Simulation summary

compound, system, functional, remark, vacuum level offset ΔE_vac (positive polar face minus negative polar face) [eV]
polar o-phase (Pca21) ZrO₂ (011) film with 8 layers of metal ions and vacuum on both sides, "polar axis c, with 1 × (3 O replaced by 2 N) on each face per 38 Å² cell", r²SCAN+rVV10, not checked against measurements; it may have no barrier to the lower form; only metastable, -0.95
polar o-phase (Pca21) Hf₀.₅Zr₀.₅O₂ (111) film with 5 layers of metal ions and vacuum on both sides, "polar axis c, Hf and Zr in alternate planes, with 2 H2O taken up on each face per 45 Å² cell", LDA on r²SCAN+rVV10 geometries, not checked against measurements; sensitive to the arrangement of H, -1.31
polar o-phase (Pca21) HfO₂ (111) film with 5 layers of metal ions and vacuum on both sides, "polar axis c, with 1 H2O taken up on each face and 1 × (H⁺ taken off on the positive face and H⁺ added on the negative face) per 45 Å² cell", r²SCAN on r²SCAN+rVV10 geometries, not checked against measurements; sensitive to the arrangement of H, 0.63